Formula, Symmetry, Functional, Largest atomic moment [μB], Magnetisation [T], Lead of parallel spins over the best other order [meV per magnetic atom]
Co2O5P, #2, r²SCAN+U, 2.49, 0.00, -2